Calculated properties

formula; system; theory; remark; smallest of the three pseudocubic lattice parameters [Å]; pseudocubic lattice parameter bpc, with apc ≤ bpc ≤ cpc [Å]; largest of the three pseudocubic cell lengths [Å]
P21/c-phase ZrO2 doped with lanthanum (6.25% of cations), with oxygen vacancies on 1.56% of oxygen sites for charge compensation and on another 1.56% without compensation; relaxed lattice parameters and positions (zero stress), one Zr30La2O62 SQS, no configurational averaging; r²SCAN; not checked against measurements; 5.166; 5.257; 5.342